Relaxed structures from a DFT study of C on Si's site near the interface of Al2O3 on 4H-SiC(0001)

They can include metastable forms and reference structures, such as a clean host or a free molecule. Learned potentials proposed many of the starting structures, and made any amorphous part.

A periodic cell (Al50C76H4O81Si74, charge -1, net moment 1 μB), relaxed in HSE06:
285
Lattice="11.0974 0 0 -0.4268 11.0892 0 0.2194 0.2714 24.2736" pbc="T T T"
C 8.169 0.792 0.122
C 10.316 3.079 0.229
C 7.303 3.74 0.218
C 4.271 4.431 0.18
C 6.476 6.648 0.226
C 0.425 8.202 0.21
C 5.577 9.621 0.178
C 0.048 0.086 0.287
C 5.164 1.513 0.314
C 3.42 7.51 0.273
C 8.669 8.905 0.255
C 2.578 10.474 0.264
C 2.204 2.332 0.369
C 1.28 5.231 0.371
C 9.45 5.974 0.433
Si 6.475 0.26 0.803
Si 8.597 2.516 0.799
Si 4.728 6.184 0.77
Si 6.885 8.395 0.793
Si 0.449 1.835 0.888
Si 5.597 3.264 0.851
Si 7.721 5.443 0.912
Si 1.694 7.011 0.872
Si 3.91 9.204 0.898
Si 0.865 9.894 0.885
Si 8.993 10.676 0.857
Si 3.479 1.068 0.98
Si 2.625 4.05 1.006
Si 9.904 7.695 0.997
Si 10.696 4.737 1.064
C 6.463 0.293 2.714
C 8.592 2.519 2.727
C 4.727 6.219 2.701
C 6.9 8.434 2.705
C 9.02 10.666 2.75
C 3.463 1.057 2.82
C 0.483 1.802 2.779
C 5.594 3.265 2.751
C 2.609 4.023 2.849
C 7.723 5.468 2.794
C 1.742 6.966 2.776
C 9.874 7.705 2.848
C 3.883 9.202 2.766
C 0.909 9.923 2.774
C 10.709 4.741 2.893
Si 5.178 7.943 3.348
Si 1.75 0.556 3.42
Si 9.861 1.3 3.398
Si 6.884 2.023 3.367
Si 3.905 2.786 3.437
Si 8.986 4.232 3.444
Si 6.009 4.992 3.395
Si 3.04 5.758 3.42
Si 8.151 7.203 3.413
Si 2.183 8.691 3.412
Si 10.295 9.44 3.423
Si 7.312 10.159 3.367
Si 4.336 10.909 3.401
Si 0.902 3.51 3.467
Si 0.054 6.48 3.473
C 5.173 7.941 5.243
C 1.757 0.557 5.304
C 9.864 1.302 5.294
C 6.875 2.022 5.269
C 3.896 2.776 5.315
C 0.905 3.512 5.337
C 8.996 4.246 5.328
C 6.012 4.991 5.291
C 3.04 5.744 5.309
C 0.054 6.479 5.346
C 8.148 7.216 5.3
C 2.195 8.691 5.3
C 10.301 9.442 5.308
C 7.314 10.162 5.252
C 4.32 10.91 5.272
Si 6.453 0.281 5.896
Si 3.471 1.044 5.925
Si 0.476 1.783 5.938
Si 8.566 2.516 5.932
Si 5.61 3.258 5.924
Si 2.617 4.013 5.94
Si 7.716 5.497 5.934
Si 4.749 6.233 5.927
Si 9.853 7.718 5.938
Si 6.858 8.458 5.906
Si 3.922 9.185 5.906
Si 0.92 9.918 5.936
Si 9.008 10.663 5.92
Si 10.713 4.747 5.951
Si 1.769 6.976 5.952
C 6.403 0.103 7.779
C 3.47 1.046 7.805
C 0.482 1.78 7.815
C 8.539 2.499 7.815
C 5.619 3.229 7.807
C 2.618 4.009 7.819
C 10.712 4.748 7.827
C 7.713 5.533 7.812
C 4.751 6.223 7.815
C 1.786 6.991 7.831
C 9.824 7.734 7.811
C 6.724 8.585 7.792
C 4.094 9.237 7.798
C 0.958 9.905 7.816
C 9.015 10.664 7.803
C 5.599 9.672 7.928
Si 8.098 0.733 8.449
Si 5.193 1.465 8.435
Si 2.197 2.279 8.445
Si 10.271 2.997 8.431
Si 4.335 4.486 8.44
Si 9.426 6.006 8.448
Si 10.741 11.132 8.434
Si 7.3 3.791 8.457
Si 1.342 5.246 8.459
Si 6.426 6.788 8.476
Si 3.529 7.505 8.469
Si 0.469 8.196 8.452
Si 8.503 8.97 8.457
Si 2.695 10.408 8.464
C 8.113 0.782 10.34
C 5.183 1.547 10.304
C 2.199 2.288 10.35
C 10.27 2.992 10.303
C 4.329 4.497 10.327
C 9.457 6.009 10.315
C 0.484 8.172 10.34
C 8.556 8.945 10.333
C 10.728 11.122 10.31
C 7.32 3.804 10.366
C 1.332 5.218 10.359
C 6.466 6.723 10.362
C 3.468 7.467 10.364
C 2.622 10.427 10.365
C 5.586 9.678 10.665
Si 3.493 1.068 10.949
Si 0.473 1.768 10.888
Si 8.554 2.502 10.879
Si 5.616 3.269 10.914
Si 2.628 4.013 10.937
Si 10.691 4.731 10.935
Si 4.765 6.233 10.946
Si 0.913 9.893 10.941
Si 8.992 10.658 10.905
Si 6.403 0.286 11.038
Si 7.788 5.546 11.036
Si 1.764 6.935 10.959
Si 9.853 7.735 10.951
Si 3.915 9.19 11.018
Si 6.842 8.455 11.073
H 0.495 1.726 12.363
H 4.719 6.18 12.438
O 8.446 2.446 12.543
O 10.588 4.636 12.516
O 9.09 10.735 12.542
O 3.616 1.176 12.627
O 5.595 3.223 12.588
O 2.777 4.034 12.62
O 1.843 6.88 12.625
O 9.784 7.883 12.61
O 0.867 9.701 12.588
O 6.215 0.567 12.701
O 8.056 5.64 12.674
O 6.976 8.189 12.657
O 3.637 9.272 12.687
Al 4.023 2.934 13.542
Al 4.234 10.904 13.504
Al 9.315 4.082 13.614
Al 8.191 7.375 13.576
Al 2.058 8.528 13.638
Al 6.884 2.259 13.673
Al 10.198 9.437 13.666
Al 9.574 1.036 13.756
Al 2.548 5.444 13.911
O 10.316 2.614 14.128
O 10.476 11.115 14.424
O 7.988 1.007 14.624
O 5.072 1.926 14.635
O 7.711 3.721 14.577
O 8.767 8.866 14.629
O 3.925 4.406 14.725
O 2.886 7.096 14.722
O 2.722 10.216 14.653
O 0.518 8.8 14.765
O 1.995 1.681 14.912
O 1.263 4.558 14.948
Al 1.083 11.054 14.887
Al 0.685 2.812 15.048
O 9.756 5.187 15.039
O 5.152 10.476 15.159
O 7.66 6.795 15.258
Al 7.951 5.094 15.698
Al 6.689 11.185 15.79
Al 0.13 5.486 15.957
Al 3.814 9.631 16.077
Al 8.168 8.371 16.215
Al 4.725 1.368 16.25
Al 4.427 4.388 16.407
Al 2.833 7.166 16.473
O 10.943 2.397 16.642
O 0.961 6.893 16.602
Al 0.379 8.626 16.577
O 0.575 10.667 16.638
O 6.21 4.376 16.762
O 4.522 8.013 16.833
O 6.389 1.385 16.894
O 2.305 8.882 16.865
O 7.374 10.008 16.9
O 4.04 2.772 17.14
O 3.477 11.12 17.076
O 9.717 8.461 17.159
O 8.872 5.05 17.312
O 3.241 5.537 17.262
Al 0.224 0.945 17.553
O 0.334 4.713 17.627
Al 6.839 2.95 17.684
Al 10.026 3.572 17.746
O 7.293 7.45 17.721
Al 1.908 10.436 17.875
O 8.517 2.626 18.09
Al 5.628 7.784 18.2
O 1.827 1.099 18.389
Al 1.866 5.17 18.402
Al 8.63 6.459 18.352
O 9.648 11.244 18.543
Al 3.265 2.108 18.575
O 0.581 9.064 18.645
Al 7.135 10.309 18.682
O 5.552 9.483 18.895
Al 9.901 9.044 18.969
O 10.61 2.643 19.25
O 2.363 3.556 19.199
Al 9.142 1.469 19.398
O 6.158 3.459 19.362
O 9.812 7.221 19.414
O 2.69 10 19.373
O 4.59 1.192 19.493
O 5.36 6.458 19.517
O 7.367 0.807 19.555
O 8.204 9.305 19.618
O 1.69 6.428 19.684
Al 4.308 10.472 19.667
O 8.127 5.503 19.767
Al 1.782 8.414 19.844
Al 6.47 5.113 19.945
Al 0.999 2.841 20.114
Al 5.915 2.051 20.454
O 3.381 8.12 20.607
Al 9.423 6.285 20.923
O 10.213 9.695 20.978
O 1.507 1.374 21.052
Al 4.429 6.886 21.06
O 9.61 1.157 21.203
O 0.679 4.178 21.204
Al 1.501 5.81 21.428
Al 8.52 9.188 21.415
O 4.514 10.319 21.435
Al 11.146 0.266 21.498
O 1.373 9.067 21.532
O 4.416 2.559 21.615
O 3.421 5.47 21.608
O 11.014 6.839 21.733
O 8.279 7.398 21.71
O 7.2 2.34 21.792
O 6.444 5.146 21.784
O 5.728 7.871 21.857
O 9.243 4.695 22.021
Al 3.031 9.327 22.038
O 7.267 10.356 21.971
Al 2.977 1.447 22.131
Al 8.254 0.942 22.382
Al 7.654 3.957 22.526
Al -0.013 8.525 22.531
Al 5.75 9.591 22.489
Al 3.936 4.065 22.626
Al 6.886 6.783 22.573
Al 10.838 4.223 22.747
O 2.755 10.964 23.036
O 0.382 0.348 23.148
O 3.532 8.055 23.135
O 9.354 9.137 23.133
O 2.601 2.819 23.188
O 1.224 5.27 23.231
H 5.358 1.784 23.495
H 9.721 6.293 23.619

A periodic cell (Al50C76H4O81Si74, charge -2), relaxed in HSE06:
285
Lattice="11.0974 0 0 -0.4268 11.0892 0 0.2194 0.2714 24.2736" pbc="T T T"
C 8.17 0.792 0.12
C 10.316 3.079 0.229
C 7.303 3.74 0.218
C 4.27 4.43 0.177
C 6.477 6.647 0.224
C 0.427 8.2 0.211
C 5.578 9.62 0.174
C 0.05 0.085 0.284
C 5.165 1.512 0.311
C 3.421 7.508 0.268
C 8.672 8.905 0.252
C 2.578 10.473 0.263
C 2.202 2.332 0.368
C 1.281 5.231 0.373
C 9.451 5.973 0.433
Si 6.475 0.26 0.807
Si 8.597 2.516 0.804
Si 4.729 6.183 0.772
Si 6.886 8.394 0.796
Si 0.449 1.835 0.892
Si 5.596 3.263 0.854
Si 7.721 5.443 0.917
Si 1.696 7.01 0.878
Si 3.912 9.203 0.899
Si 0.866 9.894 0.889
Si 8.996 10.675 0.858
Si 3.479 1.068 0.979
Si 2.625 4.049 1.009
Si 9.905 7.695 1.002
Si 10.697 4.737 1.069
C 6.464 0.292 2.71
C 8.593 2.519 2.726
C 5.594 3.264 2.749
C 4.728 6.216 2.695
C 6.902 8.434 2.7
C 9.023 10.665 2.744
C 3.462 1.058 2.813
C 0.484 1.802 2.78
C 2.609 4.023 2.849
C 7.723 5.468 2.793
C 1.744 6.966 2.776
C 9.875 7.705 2.847
C 3.884 9.201 2.76
C 0.911 9.923 2.773
C 10.709 4.741 2.894
Si 1.752 0.555 3.423
Si 9.861 1.299 3.401
Si 6.884 2.02 3.376
Si 3.905 2.784 3.44
Si 8.985 4.232 3.449
Si 6.009 4.991 3.399
Si 3.042 5.759 3.424
Si 8.151 7.204 3.424
Si 5.179 7.94 3.351
Si 2.188 8.692 3.424
Si 10.297 9.441 3.428
Si 7.316 10.159 3.37
Si 4.335 10.91 3.403
Si 0.902 3.51 3.471
Si 0.055 6.482 3.478
C 5.171 7.923 5.229
C 7.33 10.165 5.24
C 1.757 0.557 5.305
C 9.865 1.302 5.295
C 6.873 2.011 5.264
C 3.896 2.777 5.316
C 0.906 3.511 5.338
C 8.995 4.245 5.331
C 6.013 4.987 5.292
C 3.04 5.743 5.31
C 0.056 6.481 5.349
C 8.142 7.223 5.297
C 2.21 8.695 5.298
C 10.306 9.443 5.31
C 4.31 10.923 5.259
Si 6.442 0.233 5.92
Si 3.474 1.042 5.925
Si 0.476 1.781 5.939
Si 8.557 2.51 5.93
Si 5.617 3.249 5.922
Si 2.619 4.014 5.941
Si 7.716 5.508 5.933
Si 4.752 6.235 5.927
Si 9.843 7.719 5.938
Si 6.82 8.493 5.934
Si 3.982 9.201 5.939
Si 0.932 9.91 5.935
Si 9.006 10.66 5.92
Si 10.712 4.749 5.952
Si 1.776 6.988 5.951
C 5.597 9.666 7.639
C 6.408 0.126 7.779
C 3.474 1.042 7.809
C 0.483 1.778 7.816
C 8.54 2.497 7.816
C 5.619 3.23 7.808
C 2.619 4.007 7.82
C 10.713 4.747 7.828
C 7.714 5.531 7.814
C 4.753 6.227 7.819
C 1.788 6.99 7.832
C 9.827 7.732 7.815
C 6.745 8.562 7.794
C 4.066 9.229 7.804
C 0.956 9.905 7.818
C 9.01 10.661 7.807
Si 8.086 0.729 8.448
Si 5.203 1.458 8.435
Si 2.202 2.274 8.444
Si 10.27 2.995 8.427
Si 4.339 4.489 8.436
Si 9.426 6.006 8.446
Si 0.47 8.195 8.449
Si 10.737 11.127 8.431
Si 7.302 3.79 8.451
Si 1.344 5.247 8.455
Si 6.433 6.796 8.478
Si 3.53 7.516 8.469
Si 8.493 8.962 8.459
Si 2.701 10.397 8.465
C 8.116 0.781 10.347
C 5.181 1.548 10.31
C 10.271 2.992 10.302
C 4.33 4.495 10.326
C 9.459 6.007 10.318
C 0.486 8.172 10.343
C 8.558 8.944 10.342
C 10.727 11.121 10.311
C 2.199 2.287 10.352
C 7.322 3.801 10.365
C 1.333 5.217 10.357
C 6.467 6.717 10.374
C 3.469 7.462 10.371
C 2.62 10.429 10.374
C 5.586 9.678 10.707
Si 0.473 1.766 10.885
Si 8.555 2.499 10.876
Si 5.617 3.268 10.908
Si 2.63 4.012 10.932
Si 10.694 4.73 10.932
Si 4.764 6.23 10.95
Si 0.913 9.895 10.94
Si 8.992 10.656 10.905
Si 6.404 0.284 11.039
Si 3.494 1.068 10.951
Si 7.789 5.541 11.036
Si 1.767 6.934 10.956
Si 9.855 7.735 10.95
Si 3.917 9.188 11.016
Si 6.84 8.453 11.083
H 0.491 1.724 12.362
H 4.708 6.167 12.444
O 8.45 2.451 12.547
O 10.6 4.633 12.515
O 9.095 10.735 12.547
O 3.619 1.179 12.637
O 5.601 3.234 12.586
O 2.779 4.034 12.619
O 1.839 6.875 12.628
O 9.791 7.877 12.615
O 0.858 9.705 12.593
O 6.219 0.586 12.713
O 8.073 5.621 12.68
O 6.985 8.171 12.667
O 3.62 9.262 12.694
Al 4.037 2.946 13.534
Al 4.235 10.893 13.484
Al 9.309 4.089 13.599
Al 8.206 7.367 13.576
Al 2.056 8.528 13.632
Al 6.881 2.258 13.669
Al 10.195 9.444 13.658
Al 9.574 1.043 13.751
Al 2.547 5.449 13.899
O 10.314 2.62 14.132
O 10.47 11.119 14.433
O 7.992 1.01 14.63
O 5.083 1.958 14.646
O 7.713 3.72 14.584
O 8.774 8.863 14.633
O 3.924 4.417 14.723
O 2.883 7.099 14.724
O 2.72 10.217 14.659
O 0.518 8.808 14.768
O 1.986 1.672 14.93
O 1.266 4.557 14.95
Al 1.078 11.046 14.885
Al 0.683 2.811 15.046
O 9.759 5.192 15.036
O 5.145 10.49 15.161
O 7.664 6.795 15.262
Al 7.96 5.094 15.694
Al 6.688 11.191 15.79
Al 0.132 5.486 15.953
Al 3.808 9.635 16.075
Al 4.723 1.367 16.244
Al 8.168 8.371 16.213
Al 4.425 4.387 16.404
Al 2.831 7.167 16.472
O 10.938 2.401 16.645
O 0.958 6.895 16.601
Al 0.376 8.628 16.576
O 0.57 10.66 16.642
O 6.204 4.378 16.77
O 4.522 8.016 16.832
O 6.384 1.383 16.9
O 2.304 8.881 16.872
O 7.37 10.009 16.898
O 4.035 2.772 17.14
O 3.474 11.122 17.08
O 9.714 8.46 17.165
O 8.874 5.053 17.311
O 3.239 5.539 17.264
Al 0.22 0.943 17.544
O 0.333 4.715 17.627
Al 6.833 2.95 17.684
Al 10.023 3.575 17.747
O 7.289 7.452 17.723
Al 1.905 10.436 17.877
O 8.511 2.632 18.092
Al 5.625 7.786 18.201
O 1.821 1.1 18.386
Al 1.866 5.171 18.403
Al 8.628 6.461 18.351
O 9.642 11.252 18.538
Al 3.261 2.106 18.572
O 0.58 9.062 18.648
Al 7.135 10.311 18.681
O 5.55 9.485 18.894
Al 9.901 9.041 18.975
O 2.359 3.555 19.198
O 10.602 2.654 19.255
Al 9.138 1.474 19.398
O 6.153 3.461 19.365
O 9.811 7.219 19.416
O 2.684 10.006 19.378
O 4.587 1.193 19.494
O 5.357 6.461 19.519
O 7.366 0.807 19.554
O 8.202 9.304 19.616
O 1.689 6.428 19.686
Al 4.306 10.473 19.668
O 8.124 5.504 19.765
Al 1.781 8.414 19.846
Al 6.466 5.115 19.947
Al 0.995 2.844 20.115
Al 5.908 2.054 20.459
O 3.385 8.123 20.6
Al 9.421 6.283 20.924
O 1.504 1.376 21.047
O 10.213 9.7 20.965
Al 4.427 6.889 21.069
O 9.607 1.159 21.202
O 0.677 4.18 21.206
Al 1.5 5.81 21.432
Al 8.523 9.189 21.416
O 4.516 10.318 21.434
Al 11.142 0.267 21.497
O 1.372 9.06 21.533
O 4.411 2.559 21.614
O 3.419 5.47 21.607
O 11.012 6.838 21.733
O 8.278 7.399 21.708
O 7.198 2.341 21.79
O 6.445 5.147 21.783
O 5.731 7.874 21.855
O 9.242 4.695 22.018
Al 3.03 9.328 22.039
O 7.27 10.357 21.968
Al 2.97 1.448 22.133
Al 8.253 0.943 22.386
Al 7.652 3.957 22.53
Al -0.009 8.518 22.542
Al 5.753 9.593 22.491
Al 3.931 4.065 22.63
Al 6.886 6.784 22.576
Al 10.837 4.225 22.752
O 2.753 10.963 23.03
O 0.387 0.352 23.144
O 3.53 8.045 23.126
O 9.36 9.138 23.127
O 2.594 2.822 23.184
O 1.224 5.273 23.231
H 5.361 1.784 23.492
H 9.721 6.292 23.619

A periodic cell (Al50C76H4O81Si74, charge +2), relaxed in HSE06:
285
Lattice="11.0974 0 0 -0.4268 11.0892 0 0.2194 0.2714 24.2736" pbc="T T T"
C 8.166 0.788 0.129
C 10.316 3.077 0.231
C 7.303 3.74 0.221
C 4.269 4.429 0.183
C 6.472 6.647 0.23
C 0.423 8.201 0.218
C 5.573 9.618 0.188
C 0.047 0.081 0.295
C 5.163 1.509 0.325
C 3.415 7.509 0.288
C 8.665 8.905 0.257
C 2.577 10.471 0.279
C 2.206 2.328 0.373
C 1.279 5.229 0.374
C 9.448 5.973 0.439
Si 6.474 0.254 0.797
Si 8.597 2.514 0.785
Si 5.596 3.263 0.838
Si 4.725 6.182 0.763
Si 6.882 8.392 0.787
Si 0.45 1.833 0.88
Si 7.719 5.445 0.905
Si 1.688 7.01 0.874
Si 3.907 9.202 0.902
Si 0.865 9.889 0.89
Si 8.99 10.672 0.855
Si 3.478 1.064 0.986
Si 2.623 4.047 1
Si 9.9 7.694 0.995
Si 10.696 4.735 1.058
C 6.46 0.29 2.732
C 8.594 2.52 2.73
C 4.721 6.217 2.708
C 6.893 8.433 2.715
C 3.463 1.051 2.836
C 0.483 1.797 2.783
C 5.59 3.265 2.754
C 7.721 5.473 2.802
C 1.738 6.966 2.792
C 3.882 9.198 2.783
C 0.911 9.915 2.792
C 9.016 10.661 2.763
C 2.605 4.018 2.852
C 10.709 4.739 2.894
C 9.865 7.702 2.86
Si 6.885 2.026 3.332
Si 5.174 7.939 3.341
Si 1.745 0.551 3.417
Si 9.863 1.298 3.386
Si 3.899 2.784 3.428
Si 8.987 4.237 3.427
Si 6.006 4.994 3.378
Si 3.032 5.752 3.412
Si 8.141 7.209 3.417
Si 2.188 8.687 3.423
Si 10.295 9.435 3.42
Si 7.312 10.15 3.36
Si 4.33 10.9 3.4
Si 0.899 3.505 3.459
Si 0.047 6.477 3.466
C 1.753 0.55 5.311
C 9.862 1.3 5.296
C 6.884 2.061 5.266
C 3.893 2.771 5.319
C 0.899 3.505 5.341
C 8.998 4.259 5.32
C 6.009 4.997 5.283
C 3.027 5.733 5.312
C 0.043 6.48 5.349
C 8.124 7.233 5.336
C 5.164 7.93 5.256
C 2.212 8.688 5.343
C 10.302 9.438 5.315
C 7.307 10.156 5.279
C 4.322 10.898 5.303
Si 6.458 0.304 5.816
Si 3.459 1.042 5.914
Si 0.475 1.779 5.935
Si 8.588 2.535 5.91
Si 5.596 3.279 5.901
Si 2.606 4.004 5.935
Si 10.714 4.746 5.944
Si 7.713 5.493 5.916
Si 4.731 6.215 5.906
Si 1.756 6.962 5.944
Si 9.848 7.718 5.934
Si 6.817 8.457 5.93
Si 3.943 9.163 5.936
Si 0.919 9.913 5.937
Si 9.016 10.662 5.906
C 6.538 0.634 7.647
C 3.465 1.027 7.8
C 0.477 1.766 7.824
C 8.576 2.557 7.8
C 5.617 3.293 7.791
C 2.605 3.989 7.827
C 10.709 4.746 7.83
C 7.721 5.515 7.802
C 4.731 6.204 7.801
C 1.749 6.958 7.83
C 9.813 7.729 7.813
C 0.957 9.889 7.825
C 9.014 10.653 7.794
C 6.67 8.568 7.882
C 4.109 9.178 7.898
Si 8.217 0.81 8.442
Si 5.122 1.582 8.425
Si 10.299 3.008 8.449
Si -0.348 11.118 8.444
Si 2.182 2.262 8.458
Si 7.309 3.794 8.466
Si 4.301 4.485 8.453
Si 1.323 5.217 8.471
Si 9.429 5.998 8.452
Si 6.411 6.674 8.471
Si 3.454 7.395 8.475
Si 0.453 8.18 8.462
Si 8.518 8.958 8.466
Si 2.665 10.4 8.488
C 5.474 9.207 8.57
C 5.542 9.518 10.044
C 8.108 0.756 10.301
C 5.167 1.529 10.265
C 10.258 2.965 10.322
C 4.324 4.464 10.339
C 9.444 5.994 10.316
C 6.444 6.675 10.323
C 3.431 7.396 10.34
C 0.468 8.147 10.348
C 8.565 8.931 10.318
C 10.723 11.099 10.322
C 2.197 2.257 10.366
C 7.317 3.788 10.369
C 1.315 5.18 10.371
C 2.599 10.411 10.367
Si 6.381 0.222 10.83
Si 0.468 1.744 10.912
Si 8.539 2.489 10.913
Si 5.628 3.245 10.928
Si 10.67 4.711 10.945
Si 6.88 8.395 10.942
Si 3.845 9.127 10.904
Si 8.995 10.644 10.915
Si 3.488 1.044 10.977
Si 2.617 3.982 10.965
Si 7.777 5.539 11.04
Si 4.75 6.197 10.961
Si 1.724 6.896 10.979
Si 9.846 7.711 10.973
Si 0.893 9.858 10.969
H 0.493 1.701 12.384
H 4.734 6.183 12.447
O 5.702 11.15 12.412
O 10.547 4.668 12.522
O 6.855 8.322 12.534
O 3.813 9.178 12.533
O 9.053 10.744 12.534
O 3.677 1.121 12.638
O 8.416 2.418 12.559
O 5.624 3.155 12.588
O 2.786 3.99 12.636
O 7.936 5.768 12.646
O 1.805 6.852 12.63
O 9.709 7.909 12.613
O 0.88 9.648 12.601
Al 4.261 10.706 13.417
Al 8.05 7.462 13.543
Al 4.025 2.872 13.579
Al 9.417 4.103 13.722
Al 1.935 8.421 13.715
Al 10.137 9.423 13.714
Al 9.553 1.037 13.752
Al 6.93 2.444 13.815
Al 2.554 5.377 13.966
O 10.34 2.6 14.137
O 10.483 11.108 14.389
O 2.709 10.065 14.538
O 7.926 1.033 14.571
O 5.2 1.978 14.641
O 7.784 3.817 14.587
O 8.637 8.936 14.599
O 3.94 4.368 14.735
O 2.846 7.045 14.729
O 2.051 1.661 14.842
O 0.426 8.726 14.785
Al 1.101 11.037 14.862
O 1.264 4.522 14.969
Al 0.721 2.772 15.073
O 9.793 5.239 15.073
O 5.146 10.445 15.079
O 7.624 6.831 15.225
Al 7.971 5.168 15.749
Al 6.671 11.169 15.757
Al 0.159 5.477 16.01
Al 3.822 9.598 16.035
Al 4.753 1.385 16.24
Al 8.139 8.389 16.223
Al 4.454 4.385 16.428
Al 2.842 7.153 16.493
O 10.972 2.376 16.638
O 0.984 6.879 16.65
Al 0.369 8.604 16.626
O 0.593 10.679 16.603
O 6.246 4.361 16.749
O 4.528 8 16.808
O 2.307 8.878 16.817
O 6.409 1.369 16.886
O 7.351 10.013 16.886
O 3.473 11.112 16.967
O 4.056 2.767 17.137
O 9.695 8.457 17.145
O 8.901 5.074 17.329
O 3.262 5.524 17.266
Al 0.248 0.938 17.583
O 0.361 4.686 17.65
Al 6.86 2.934 17.703
O 7.288 7.442 17.704
Al 10.051 3.559 17.764
Al 1.938 10.438 17.83
O 8.544 2.619 18.088
Al 5.626 7.779 18.196
O 1.867 1.082 18.373
Al 1.891 5.162 18.426
Al 8.645 6.49 18.369
O 9.668 11.206 18.546
Al 3.285 2.111 18.587
O 0.579 9.062 18.609
Al 7.116 10.312 18.677
O 5.543 9.475 18.886
Al 9.893 9.087 18.978
O 10.651 2.589 19.231
O 2.383 3.547 19.215
O 2.714 9.965 19.314
Al 9.157 1.444 19.402
O 6.169 3.457 19.359
O 9.817 7.255 19.429
O 7.374 0.812 19.546
O 4.606 1.176 19.477
O 5.358 6.458 19.51
O 8.184 9.309 19.612
O 1.698 6.43 19.685
Al 4.308 10.456 19.679
O 8.133 5.521 19.772
Al 1.776 8.422 19.836
Al 6.477 5.117 19.945
Al 1.016 2.836 20.13
Al 5.922 2.046 20.454
O 3.36 8.119 20.635
Al 9.429 6.301 20.929
O 10.199 9.694 20.97
O 1.52 1.363 21.057
Al 4.423 6.883 21.05
O 9.619 1.151 21.206
O 0.678 4.18 21.202
Al 1.507 5.814 21.429
Al 8.507 9.188 21.41
O 4.497 10.32 21.443
Al 11.157 0.256 21.503
O 1.36 9.115 21.52
O 4.422 2.548 21.612
O 3.422 5.468 21.611
O 11.026 6.848 21.74
O 8.275 7.403 21.721
O 7.205 2.338 21.796
O 6.443 5.143 21.785
O 5.713 7.869 21.864
O 9.245 4.702 22.027
O 7.257 10.357 21.976
Al 2.989 1.437 22.135
Al 3.018 9.324 22.052
Al 8.256 0.939 22.377
Al 7.657 3.959 22.518
Al -0.016 8.536 22.523
Al 5.74 9.589 22.489
Al 3.942 4.06 22.616
Al 6.879 6.782 22.569
Al 10.837 4.222 22.741
O 9.351 9.144 23.138
O 2.759 10.961 23.06
O 0.383 0.333 23.159
O 2.615 2.809 23.196
O 1.223 5.265 23.237
O 3.518 8.062 23.158
H 5.354 1.775 23.504
H 9.721 6.293 23.625
